Relaxed structures from a DFT study of these cases:
- HfCl4 adsorbed on a full inhibitor layer of butanethiol (bound by BuSH → C4H9S* + ½ H2; 5.3 per nm²) on W(110), with half a layer of O in threefold hollows (2×1)
- the reaction [C4H9S]* + HfCl4 → Cl* + [C4H9S]HfCl3 at a full inhibitor layer of butanethiol (bound by BuSH → C4H9S* + ½ H2; 5.3 per nm²) on W(110), with half a layer of O in threefold hollows (2×1)
- the reaction HfCl4 → HfCl3* + Cl* at a full inhibitor layer of butanethiol (bound by BuSH → C4H9S* + ½ H2; 5.3 per nm²) on W(110), with half a layer of O in threefold hollows (2×1)
- HfCl4 adsorbed on a full inhibitor layer of butanethiol (bound by BuSH → C4H9S* + ½ H2; 5.3 per nm²), less one molecule per cell, on W(110), with half a layer of O in threefold hollows (2×1)
- the reaction [C4H9S]* + HfCl4 → Cl* + [C4H9S]HfCl3* at a full inhibitor layer of butanethiol (bound by BuSH → C4H9S* + ½ H2; 5.3 per nm²), less one molecule per cell, on W(110), with half a layer of O in threefold hollows (2×1)

They can include metastable forms and reference structures, such as a clean host or a free molecule. Learned potentials proposed many of the starting structures, and made any amorphous part.

A slab (C32Cl4H72HfO12S8W96), relaxed in r2SCAN+rVV10 with the first 48 atoms held:
225
Lattice="13.7798 0 0 -3.9889 12.308 0 0 0 30" pbc="T T F"
W 4.714 0.513 6
W 11.604 0.513 6
W 0.363 1.538 6
W 7.253 1.538 6
W 2.901 2.564 6
W 9.791 2.564 6
W 5.439 3.59 6
W 12.329 3.59 6
W 1.088 4.615 6
W 7.978 4.615 6
W 3.626 5.641 6
W 10.516 5.641 6
W -0.725 6.667 6
W 6.165 6.667 6
W 1.813 7.692 6
W 8.703 7.692 6
W -2.538 8.718 6
W 4.351 8.718 6
W 0 9.744 6
W 6.89 9.744 6
W 2.538 10.77 6
W 9.428 10.77 6
W -1.813 11.795 6
W 5.077 11.795 6
W 0 0 8.235
W 6.89 0 8.235
W 2.538 1.026 8.235
W 9.428 1.026 8.235
W 5.077 2.051 8.235
W 11.967 2.051 8.235
W 0.725 3.077 8.235
W 7.615 3.077 8.235
W 3.264 4.103 8.235
W 10.154 4.103 8.235
W -1.088 5.128 8.235
W 5.802 5.128 8.235
W 1.45 6.154 8.235
W 8.34 6.154 8.235
W 3.989 7.18 8.235
W 10.879 7.18 8.235
W -0.363 8.205 8.235
W 6.527 8.205 8.235
W 2.176 9.231 8.235
W 9.066 9.231 8.235
W -2.176 10.257 8.235
W 4.714 10.257 8.235
W 0.363 11.282 8.235
W 7.253 11.282 8.235
W 1.073 4.625 10.446
W -2.546 8.722 10.445
W 4.718 0.52 10.479
W 11.591 0.53 10.45
W 7.233 1.549 10.514
W 0.342 1.558 10.473
W 2.904 2.572 10.459
W 9.791 2.563 10.471
W 5.43 3.6 10.506
W 12.318 3.592 10.467
W 7.98 4.62 10.482
W 3.61 5.667 10.462
W 10.495 5.655 10.504
W -0.73 6.669 10.452
W 6.172 6.676 10.458
W 1.8 7.694 10.483
W 8.685 7.701 10.506
W 4.333 8.736 10.452
W -0.013 9.742 10.501
W 6.873 9.77 10.467
W 2.534 10.765 10.475
W 9.422 10.779 10.451
W -1.823 11.8 10.496
W 5.061 11.802 10.478
W 2.487 0.96 12.64
W 0.73 3.04 12.649
W 5.753 5.047 12.646
W 4.001 7.149 12.632
W 7.253 11.229 12.631
W 13.615 0.008 12.693
W 6.841 0.06 12.684
W 11.907 2.07 12.733
W 7.631 3.066 12.734
W 3.099 4.142 12.693
W 10.107 4.155 12.681
W -1.048 5.136 12.727
W 1.379 6.181 12.698
W 10.888 7.164 12.67
W 6.392 8.234 12.699
W -0.502 8.271 12.665
W 9.054 9.164 12.674
W -2.27 10.266 12.715
W 4.62 10.261 12.739
W 0.391 11.283 12.725
W 9.499 1.018 12.76
W 2.203 9.219 12.772
W 4.894 2.09 12.858
W 8.158 6.172 12.865
O 0.921 1.377 13.845
O 4.192 5.525 13.829
O 7.438 9.609 13.84
O -1.237 11.617 13.834
O 7.869 1.345 13.886
O -0.785 3.406 13.879
O 6.029 3.451 13.896
O 11.106 5.488 13.856
O 2.455 7.456 13.862
O 9.378 7.559 13.908
O 0.493 9.536 13.873
O 5.721 11.563 13.868
S 5.364 0.391 14.551
S 8.647 4.457 14.56
S 10.017 10.757 14.6
S -0.063 6.311 14.655
S 6.619 6.902 14.729
S 10.661 1.874 14.822
S 3.316 2.86 14.769
S 3.337 10.11 14.818
H 7.67 12.021 15.301
H 4.044 7.872 15.48
H 1.198 4.462 15.578
H -2.354 12.287 15.808
C 11.371 0.571 15.909
H 5.29 3.68 15.912
H 8.62 7.556 15.922
H -1.092 10.117 15.903
H -1.217 4.044 15.971
H 3.977 4.842 15.951
C 0.547 5.215 16.028
C 3.9 8.817 16.002
H 7.37 8.78 16.013
H 7.192 0.317 16.097
C 4.22 3.788 16.095
H 10.483 4.342 16.088
C 7.557 7.709 16.101
C -2.84 11.354 16.096
C 6.159 0.651 16.196
C 9.439 4.615 16.223
H 10.857 8.489 16.182
H 12.283 1.006 16.333
H 6.146 1.732 16.353
H 4.869 9.155 16.382
H 9.375 5.675 16.477
H 5.468 12.129 16.488
H 1.888 8.479 16.65
C -1.878 10.317 16.638
C -0.64 4.575 16.729
H 1.144 5.864 16.675
H -3.642 11.565 16.809
H 8.736 2.695 16.854
C 10.381 0.152 16.978
H 1.364 11.136 16.969
C 2.865 8.681 17.107
C -2.551 9.019 17.068
C 8.725 3.727 17.221
H -1.285 5.351 17.153
H -0.751 7.832 17.227
H 7.222 10.492 17.179
C 1.396 12.194 17.248
H 4.343 0.224 17.266
H 7.671 4.019 17.295
H 0.497 2.878 17.391
H 7.088 6.034 17.367
C 7.088 7.128 17.421
H 3.91 2.198 17.519
C 3.806 3.286 17.466
H -1.383 10.764 17.511
H 10.124 1.005 17.618
H 2.746 3.497 17.638
H 3.264 6.623 17.573
H 6.046 7.413 17.6
H 2.77 9.634 17.642
H 10.35 9.256 17.681
C -0.22 3.589 17.817
C -1.603 8.122 17.849
C 6.943 11.325 17.834
H 12.683 2.997 18.104
C 3.207 7.581 18.104
H -2.098 7.208 18.187
H 7.876 11.652 18.313
H 5.702 3.676 18.392
H 8.984 7.239 18.432
H 5.041 10.475 18.422
H 10.421 3.459 18.515
H 4.578 5.012 18.508
H 4.206 7.76 18.517
C 6.01 0.045 18.63
C 9.381 3.797 18.598
C 4.648 3.92 18.571
C 7.951 7.571 18.596
H 7.994 8.665 18.629
H 3.053 11.985 18.6
H -1.215 8.637 18.733
H 1.265 4.826 18.816
H 6.075 1.11 18.881
H 9.426 4.842 18.928
H 1.189 7.334 18.87
C 5.954 10.855 18.891
Cl 1.524 0.721 19.077
C 0.36 4.262 19.052
C 2.202 7.498 19.245
H 8.61 1.908 19.334
H 1.135 10.553 19.449
H -0.359 4.964 19.485
H 6.368 10.056 19.512
C 8.644 2.959 19.633
H 5.667 11.677 19.553
H 7.611 3.299 19.749
C 1.232 11.612 19.702
H 0.624 3.538 19.827
H 2.193 8.428 19.819
H 0.222 12.02 19.791
H 7.386 5.935 19.901
H 2.441 6.685 19.934
C 7.43 7.028 19.92
C 4.24 3.451 19.961
H 4.325 2.365 20.05
H 6.418 7.391 20.119
H 3.202 3.716 20.174
Cl 11.891 1.418 20.554
H 9.124 3.014 20.611
H 4.866 3.901 20.736
H 1.712 11.684 20.68
Hf 0.068 0.22 20.783
H 8.064 7.324 20.758
Cl 9.43 10.265 20.763
Cl 1.067 0.788 22.774

A slab (C32H72O12S8W96), relaxed in r2SCAN+rVV10 with the first 48 atoms held:
220
Lattice="13.7798 0 0 -3.9889 12.308 0 0 0 27.5" pbc="T T F"
W 4.714 0.513 6
W 11.604 0.513 6
W 0.363 1.538 6
W 7.253 1.538 6
W 2.901 2.564 6
W 9.791 2.564 6
W 5.439 3.59 6
W 12.329 3.59 6
W 1.088 4.615 6
W 7.978 4.615 6
W 3.626 5.641 6
W 10.516 5.641 6
W -0.725 6.667 6
W 6.165 6.667 6
W 1.813 7.692 6
W 8.703 7.692 6
W -2.538 8.718 6
W 4.351 8.718 6
W 0 9.744 6
W 6.89 9.744 6
W 2.538 10.77 6
W 9.428 10.77 6
W -1.813 11.795 6
W 5.077 11.795 6
W 0 0 8.235
W 6.89 0 8.235
W 2.538 1.026 8.235
W 9.428 1.026 8.235
W 5.077 2.051 8.235
W 11.967 2.051 8.235
W 0.725 3.077 8.235
W 7.615 3.077 8.235
W 3.264 4.103 8.235
W 10.154 4.103 8.235
W -1.088 5.128 8.235
W 5.802 5.128 8.235
W 1.45 6.154 8.235
W 8.34 6.154 8.235
W 3.989 7.18 8.235
W 10.879 7.18 8.235
W -0.363 8.205 8.235
W 6.527 8.205 8.235
W 2.176 9.231 8.235
W 9.066 9.231 8.235
W -2.176 10.257 8.235
W 4.714 10.257 8.235
W 0.363 11.282 8.235
W 7.253 11.282 8.235
W 11.591 0.53 10.449
W 1.073 4.626 10.447
W -2.546 8.722 10.445
W 4.718 0.519 10.48
W 7.234 1.549 10.514
W 0.343 1.558 10.472
W 2.905 2.571 10.458
W 9.793 2.563 10.471
W 5.431 3.6 10.505
W 12.318 3.592 10.469
W 7.981 4.62 10.482
W 3.61 5.666 10.463
W 10.496 5.655 10.507
W -0.728 6.667 10.454
W 6.172 6.676 10.458
W 1.801 7.693 10.482
W 8.687 7.702 10.507
W 4.333 8.735 10.451
W -0.013 9.74 10.499
W 6.874 9.77 10.466
W 2.534 10.765 10.474
W 9.423 10.778 10.451
W -1.823 11.799 10.497
W 5.062 11.801 10.476
W 2.489 0.96 12.642
W 0.731 3.037 12.646
W 5.756 5.049 12.645
W 4 7.149 12.631
W 7.254 11.229 12.63
W 13.618 0.008 12.693
W 6.847 0.057 12.681
W 11.908 2.064 12.732
W 7.635 3.067 12.733
W 3.102 4.137 12.693
W 10.111 4.156 12.682
W -1.041 5.139 12.734
W 1.377 6.174 12.711
W 10.895 7.166 12.675
W 6.393 8.234 12.697
W -0.496 8.273 12.657
W 9.056 9.165 12.675
W -2.27 10.269 12.718
W 4.622 10.259 12.737
W 0.392 11.281 12.73
W 9.499 1.018 12.758
W 2.203 9.216 12.77
W 4.896 2.089 12.856
W 8.161 6.176 12.865
O 0.925 1.379 13.846
O 4.192 5.524 13.826
O 7.439 9.609 13.838
O -1.237 11.618 13.838
O 7.869 1.345 13.885
O -0.788 3.399 13.874
O 6.033 3.452 13.892
O 11.109 5.491 13.859
O 2.454 7.459 13.863
O 9.38 7.561 13.91
O 0.493 9.525 13.878
O 5.72 11.562 13.864
S 5.369 0.384 14.537
S 8.648 4.463 14.557
S 10.011 10.768 14.605
S -0.035 6.243 14.704
S 6.619 6.906 14.728
S 10.658 1.868 14.82
S 3.333 2.852 14.77
S 3.337 10.107 14.816
H 7.639 12.001 15.311
H 1.166 4.305 15.524
H 4.068 7.872 15.467
H -2.35 12.285 15.822
C 11.333 0.552 15.915
H 5.322 3.632 15.91
H 4.044 4.831 15.925
H 8.607 7.573 15.938
H -1.079 10.149 15.94
H -1.254 3.971 15.983
C 0.558 5.066 16.017
C 3.88 8.805 15.996
H 7.349 8.792 16.016
H 7.148 0.251 16.137
C 4.256 3.772 16.088
H 10.479 4.355 16.093
C 7.541 7.722 16.106
H 10.882 8.495 16.066
C -2.848 11.359 16.109
C 6.123 0.614 16.205
C 9.433 4.624 16.222
H 12.237 0.977 16.363
H 6.132 1.695 16.367
H 4.825 9.159 16.421
H 5.42 12.099 16.432
H 9.366 5.684 16.476
H 1.855 8.396 16.552
C -1.898 10.31 16.65
C -0.623 4.438 16.74
H 1.203 5.664 16.668
H 8.703 2.707 16.826
H -3.651 11.576 16.821
C 10.308 0.141 16.954
C -2.568 8.985 16.99
H 1.268 11.115 16.951
C 2.804 8.624 17.054
H 4.25 0.218 17.172
C 8.714 3.732 17.213
H -1.216 5.214 17.236
H -0.756 7.819 17.153
H 7.176 10.503 17.236
C 1.298 12.176 17.221
H 0.517 2.695 17.284
H 7.667 4.041 17.302
H 7.054 6.041 17.355
C 7.058 7.135 17.419
C 3.83 3.312 17.469
H 3.267 6.576 17.505
H 10.015 1.005 17.562
H 3.908 2.223 17.553
H 2.777 3.556 17.637
H 6.016 7.423 17.591
H 10.306 9.177 17.579
H 2.655 9.565 17.597
H -1.445 10.725 17.561
C -0.198 3.378 17.759
C -1.637 8.057 17.756
C 6.844 11.34 17.861
H 12.705 2.769 18.012
H -2.13 7.115 18.008
C 3.142 7.52 18.05
H 4.909 10.487 18.336
H 5.739 3.675 18.378
H 4.658 5.048 18.447
H 8.946 7.235 18.445
H 7.733 11.693 18.397
H 10.417 3.405 18.48
H 4.11 7.734 18.517
C 5.826 0.035 18.637
C 9.385 3.76 18.583
C 4.694 3.958 18.551
C 7.911 7.557 18.61
H 1.105 7.14 18.702
H -1.296 8.517 18.688
H 7.943 8.65 18.675
H 2.854 11.936 18.687
H 1.25 4.597 18.832
H 5.916 1.103 18.868
H 9.452 4.795 18.938
C 5.795 10.861 18.857
C 0.386 3.963 19.038
C 2.083 7.37 19.133
H 8.553 1.875 19.26
H 0.849 10.593 19.447
H 6.173 10.057 19.492
H 5.473 11.677 19.509
C 8.64 2.909 19.604
H -0.355 4.582 19.551
H 0.708 3.181 19.729
H 1.98 8.295 19.705
C 0.947 11.66 19.666
H -0.058 12.089 19.654
H 7.626 3.285 19.763
H 2.335 6.572 19.835
H 7.355 5.877 19.862
C 7.385 6.969 19.913
C 4.279 3.558 19.96
H 4.332 2.474 20.093
H 6.367 7.313 20.114
H 3.252 3.865 20.168
H 9.148 2.901 20.57
H 4.924 4.018 20.712
H 1.345 11.762 20.677
H 8.007 7.248 20.766

A slab (C32H72O12S8W96), relaxed in r2SCAN+rVV10 with the first 48 atoms held:
220
Lattice="13.7798 0 0 -3.9889 12.308 0 0 0 27.5" pbc="T T F"
W 4.714 0.513 6
W 11.604 0.513 6
W 0.363 1.538 6
W 7.253 1.538 6
W 2.901 2.564 6
W 9.791 2.564 6
W 5.439 3.59 6
W 12.329 3.59 6
W 1.088 4.615 6
W 7.978 4.615 6
W 3.626 5.641 6
W 10.516 5.641 6
W -0.725 6.667 6
W 6.165 6.667 6
W 1.813 7.692 6
W 8.703 7.692 6
W -2.538 8.718 6
W 4.351 8.718 6
W 0 9.744 6
W 6.89 9.744 6
W 2.538 10.77 6
W 9.428 10.77 6
W -1.813 11.795 6
W 5.077 11.795 6
W 0 0 8.235
W 6.89 0 8.235
W 2.538 1.026 8.235
W 9.428 1.026 8.235
W 5.077 2.051 8.235
W 11.967 2.051 8.235
W 0.725 3.077 8.235
W 7.615 3.077 8.235
W 3.264 4.103 8.235
W 10.154 4.103 8.235
W -1.088 5.128 8.235
W 5.802 5.128 8.235
W 1.45 6.154 8.235
W 8.34 6.154 8.235
W 3.989 7.18 8.235
W 10.879 7.18 8.235
W -0.363 8.205 8.235
W 6.527 8.205 8.235
W 2.176 9.231 8.235
W 9.066 9.231 8.235
W -2.176 10.257 8.235
W 4.714 10.257 8.235
W 0.363 11.282 8.235
W 7.253 11.282 8.235
W 1.072 4.626 10.449
W -2.546 8.721 10.443
W 4.718 0.518 10.479
W 11.591 0.53 10.451
W 7.233 1.55 10.513
W 0.342 1.557 10.475
W 2.904 2.572 10.459
W 9.793 2.563 10.471
W 5.43 3.601 10.504
W 12.318 3.592 10.471
W 7.982 4.622 10.482
W 3.609 5.667 10.463
W 10.496 5.654 10.507
W -0.728 6.666 10.453
W 6.171 6.677 10.46
W 1.801 7.693 10.481
W 8.686 7.702 10.506
W 4.334 8.735 10.452
W -0.013 9.741 10.497
W 6.873 9.77 10.468
W 2.534 10.765 10.473
W 9.422 10.778 10.45
W -1.823 11.799 10.497
W 5.062 11.801 10.476
W 2.487 0.963 12.641
W 0.727 3.04 12.65
W 5.753 5.051 12.642
W 3.997 7.15 12.631
W -0.497 8.277 12.649
W 7.258 11.229 12.632
W 13.622 0.001 12.698
W 6.846 0.058 12.681
W 11.909 2.062 12.739
W 7.633 3.069 12.731
W 3.099 4.141 12.691
W 10.117 4.155 12.681
W -1.041 5.138 12.738
W 1.375 6.18 12.712
W 10.895 7.165 12.674
W 6.393 8.23 12.705
W 9.055 9.159 12.665
W -2.278 10.267 12.717
W 4.62 10.261 12.736
W 0.393 11.283 12.725
W 9.498 1.021 12.758
W 2.202 9.219 12.769
W 4.896 2.092 12.852
W 8.156 6.182 12.87
O 0.922 1.38 13.847
O 4.195 5.528 13.829
O 7.45 9.614 13.839
O -1.236 11.618 13.825
O 7.867 1.345 13.884
O -0.791 3.4 13.884
O 6.033 3.453 13.89
O 11.109 5.49 13.861
O 2.451 7.461 13.863
O 9.384 7.562 13.909
O 0.484 9.524 13.871
O 5.719 11.562 13.862
S 5.365 0.381 14.537
S 8.648 4.464 14.541
S 10.042 10.773 14.644
S -0.025 6.22 14.718
S 10.645 1.873 14.823
S 3.342 2.848 14.759
S 6.635 6.928 14.758
S 3.331 10.11 14.815
H 7.563 11.981 15.347
H 1.11 4.206 15.417
H 4.111 7.889 15.444
H 1.442 0.136 15.901
C 11.25 0.539 15.936
H 5.34 3.546 15.933
H 4.137 4.816 15.883
H 8.627 7.63 15.947
C 0.624 5.013 15.964
C 3.862 8.798 15.99
H 7.383 8.863 15.965
H -1.741 10.872 15.996
H 7.139 0.253 16.135
C 4.28 3.752 16.077
H 10.414 4.347 16.148
C 7.562 7.796 16.106
C -2.704 11.376 16.067
C 6.117 0.625 16.202
H -1.256 4.04 16.207
C 9.374 4.659 16.224
H 6.143 1.707 16.345
H 12.143 0.944 16.421
H 9.336 5.73 16.43
H 1.824 8.33 16.435
H 5.304 12.123 16.363
H 1.388 5.554 16.528
H 4.774 9.173 16.465
C 10.165 0.16 16.93
H 8.626 2.784 16.924
C -0.482 4.468 16.851
C 2.747 8.542 16.989
H 1.288 11.149 17.033
H 4.254 0.25 17.212
H 0.522 2.601 17.165
C 8.584 3.837 17.222
H 7.528 4.126 17.189
H 3.272 6.49 17.312
H 6.982 10.516 17.291
C 1.306 12.221 17.256
H -0.944 5.276 17.432
C -3.409 11.08 17.373
H 9.392 11.567 17.388
H 9.852 1.039 17.505
C 3.785 3.347 17.451
H 7.091 6.193 17.47
C 7.076 7.289 17.452
H 10.181 10.003 17.459
H 3.779 2.256 17.552
H 2.749 3.669 17.58
H 6.028 7.573 17.596
H 2.561 9.445 17.583
C 0.053 3.38 17.78
C 3.062 7.378 17.92
C 6.632 11.369 17.883
H 11.932 2.376 18.08
H 4.662 10.56 18.297
H 5.682 3.607 18.415
H 0.847 3.796 18.41
H 0.999 6.874 18.367
H 1.583 0.322 18.478
H 4.677 5.037 18.451
H 8.952 7.489 18.488
H 3.983 7.589 18.477
H -1.595 11.076 18.522
H 7.498 11.718 18.457
C 5.872 0.158 18.647
H 10.206 3.769 18.619
C 4.65 3.947 18.555
C 9.14 4.01 18.631
C 7.913 7.817 18.614
H 7.938 8.912 18.584
C -2.582 11.55 18.564
C 12.765 2.763 18.673
H 2.923 12.123 18.665
H 5.908 1.237 18.837
C 5.538 10.923 18.842
H 9.072 5.065 18.919
C 1.93 7.091 18.897
H -0.61 1.935 19.261
H 8.471 2.088 19.379
H 12.36 3.499 19.371
H 2.161 6.238 19.539
H 1.745 7.953 19.543
H 5.881 10.119 19.497
H 5.213 11.752 19.476
H 1.033 10.697 19.57
C 8.431 3.143 19.663
C 1.089 11.775 19.746
H 7.378 3.416 19.758
H 0.066 12.154 19.785
C 4.165 3.567 19.947
C -3.248 11.234 19.896
H 7.36 6.254 20.014
C 7.374 7.346 19.958
H 10.378 10.158 20.008
H 9.552 11.715 19.97
H 4.169 2.482 20.081
H 3.141 3.912 20.112
H 6.348 7.692 20.109
H 8.889 3.242 20.649
H 4.793 4.002 20.727
H -2.646 11.576 20.74
H 1.541 11.933 20.727
H 7.977 7.717 20.789

A slab (C32H72O12S8W96), relaxed in r2SCAN+rVV10 with the first 48 atoms held:
220
Lattice="13.7798 0 0 -3.9889 12.308 0 0 0 27.5" pbc="T T F"
W 4.714 0.513 6
W 11.604 0.513 6
W 0.363 1.538 6
W 7.253 1.538 6
W 2.901 2.564 6
W 9.791 2.564 6
W 5.439 3.59 6
W 12.329 3.59 6
W 1.088 4.615 6
W 7.978 4.615 6
W 3.626 5.641 6
W 10.516 5.641 6
W -0.725 6.667 6
W 6.165 6.667 6
W 1.813 7.692 6
W 8.703 7.692 6
W -2.538 8.718 6
W 4.351 8.718 6
W 0 9.744 6
W 6.89 9.744 6
W 2.538 10.77 6
W 9.428 10.77 6
W -1.813 11.795 6
W 5.077 11.795 6
W 0 0 8.235
W 6.89 0 8.235
W 2.538 1.026 8.235
W 9.428 1.026 8.235
W 5.077 2.051 8.235
W 11.967 2.051 8.235
W 0.725 3.077 8.235
W 7.615 3.077 8.235
W 3.264 4.103 8.235
W 10.154 4.103 8.235
W -1.088 5.128 8.235
W 5.802 5.128 8.235
W 1.45 6.154 8.235
W 8.34 6.154 8.235
W 3.989 7.18 8.235
W 10.879 7.18 8.235
W -0.363 8.205 8.235
W 6.527 8.205 8.235
W 2.176 9.231 8.235
W 9.066 9.231 8.235
W -2.176 10.257 8.235
W 4.714 10.257 8.235
W 0.363 11.282 8.235
W 7.253 11.282 8.235
W 11.591 0.531 10.45
W 1.073 4.626 10.447
W -2.548 8.723 10.445
W 4.719 0.517 10.481
W 7.234 1.549 10.512
W 0.342 1.559 10.471
W 2.904 2.571 10.458
W 9.793 2.564 10.471
W 5.43 3.599 10.504
W 12.318 3.593 10.469
W 7.981 4.62 10.481
W 3.609 5.666 10.462
W 10.496 5.656 10.507
W -0.729 6.667 10.453
W 6.172 6.676 10.457
W 1.801 7.693 10.48
W 8.686 7.702 10.507
W 4.333 8.735 10.451
W -0.014 9.739 10.499
W 6.875 9.771 10.466
W 2.533 10.765 10.474
W 9.422 10.779 10.451
W -1.823 11.799 10.497
W 5.062 11.801 10.476
W 2.488 0.96 12.643
W 0.727 3.036 12.646
W 5.755 5.05 12.642
W 3.997 7.149 12.629
W 7.252 11.23 12.629
W 13.618 0.011 12.693
W 6.849 0.056 12.68
W 11.907 2.065 12.736
W 7.635 3.067 12.729
W 3.1 4.136 12.693
W 10.113 4.157 12.68
W -1.042 5.136 12.736
W 1.374 6.177 12.709
W 10.895 7.167 12.677
W 6.392 8.232 12.696
W -0.496 8.276 12.653
W 9.055 9.165 12.678
W -2.271 10.271 12.717
W 4.62 10.256 12.738
W 0.392 11.282 12.734
W 9.499 1.02 12.759
W 2.201 9.216 12.771
W 4.897 2.086 12.854
W 8.161 6.178 12.866
O 4.189 5.525 13.823
O 7.435 9.61 13.838
O -1.238 11.618 13.841
O 7.869 1.347 13.885
O 0.927 1.382 13.85
O -0.79 3.4 13.881
O 6.035 3.453 13.884
O 11.111 5.493 13.861
O 2.452 7.457 13.862
O 9.379 7.56 13.914
O 0.49 9.518 13.879
O 5.715 11.562 13.862
S 5.374 0.375 14.536
S 8.651 4.461 14.55
S 10.005 10.77 14.6
S -0.02 6.214 14.717
S 6.619 6.905 14.729
S 10.66 1.862 14.826
S 3.353 2.842 14.766
S 3.334 10.094 14.819
H 7.584 11.965 15.301
H 1.152 4.216 15.393
H 4.128 7.876 15.453
H 4.265 4.789 15.846
H -2.328 12.252 15.828
C 11.315 0.525 15.906
H 5.374 3.44 15.944
H -1.112 10.086 15.945
C 0.654 5.008 15.952
H 8.586 7.599 15.961
H 10.808 8.484 16.027
C 3.858 8.781 15.996
H 7.317 8.81 16.009
C 4.33 3.723 16.07
H 10.448 4.368 16.131
C 7.517 7.742 16.112
C -2.851 11.339 16.111
H 7.119 0.154 16.16
C 6.111 0.565 16.217
H -1.226 4.034 16.2
C 9.4 4.648 16.227
H 12.24 0.919 16.34
H 6.17 1.641 16.389
H 1.833 8.236 16.415
H 5.4 12.101 16.448
H 1.414 5.558 16.514
H 9.334 5.714 16.455
H 4.756 9.167 16.488
C -1.933 10.261 16.65
C -0.435 4.433 16.842
H -3.652 11.574 16.819
H 8.716 2.739 16.899
H 1.171 11.101 16.939
C 10.291 0.149 16.959
C 2.733 8.507 16.98
C -2.644 8.95 16.964
H 0.546 2.538 17.065
H -0.858 7.752 17.145
H 4.207 0.245 17.153
C 8.646 3.784 17.218
H 7.581 4.042 17.202
C 1.239 12.158 17.217
H 7.154 10.518 17.296
H 7.049 6.071 17.383
H 3.352 6.492 17.397
C 7.015 7.166 17.423
H 10.004 1.03 17.545
C 3.806 3.395 17.454
H -0.878 5.216 17.465
H 10.225 9.161 17.54
H 2.494 9.42 17.539
H 3.67 2.313 17.571
H 2.818 3.842 17.591
H 5.959 7.423 17.556
H -1.478 10.653 17.57
C 0.108 3.304 17.716
C -1.754 7.983 17.728
H -2.269 7.04 17.929
C 6.822 11.372 17.896
H 11.967 2.346 18.028
C 3.084 7.393 17.962
H 0.923 3.682 18.342
H 5.734 3.441 18.386
H 4.905 4.982 18.414
H 1.044 6.784 18.397
H 4.893 10.515 18.393
H 7.711 11.74 18.423
C 4.752 3.904 18.536
H 8.857 7.322 18.527
H 3.979 7.674 18.529
C 12.825 2.685 18.613
H 10.277 3.725 18.607
C 9.206 3.943 18.628
C 7.813 7.639 18.634
C 1.76 12.292 18.643
H -1.436 8.405 18.686
H 7.833 8.734 18.66
H 2.77 11.872 18.7
H 5.845 1.046 18.899
H 9.115 4.99 18.939
C 1.948 7.087 18.93
C 5.77 10.924 18.903
H -0.563 1.826 19.163
H 8.575 1.991 19.331
H 12.46 3.41 19.346
H 0.749 10.534 19.408
H 1.695 7.969 19.524
H 5.432 11.765 19.515
C 8.517 3.038 19.641
H 2.216 6.285 19.622
H 6.153 10.155 19.578
C 0.847 11.597 19.644
H -0.156 12.03 19.621
H 7.459 3.291 19.742
C 4.252 3.603 19.942
H 7.199 6.005 19.92
C 7.23 7.098 19.933
H 4.123 2.527 20.091
H 3.284 4.077 20.122
H 6.205 7.451 20.076
H 8.974 3.122 20.628
H 4.946 3.966 20.703
H 1.225 11.682 20.665
H 7.815 7.406 20.802
